Computed values

1. ordered W0.5Mo0.5SSe (P-6m2): PBE+D3(BJ) elastic constant C13 11.66 GPa, elastic constant C33 65.05 GPa, elastic constant C44 21.75 GPa, Poisson's ratio (Hill) 0.199